crystal; space group; theory; WF [eV]
(011̄5)-oriented Cu3 Se4 surface; R3̄m; r2SCAN+rVV10; 5.29